Simulation summary

* BaYPt2 in P4/mmm: optB88-vdW calculated band-gap energy 0.00 eV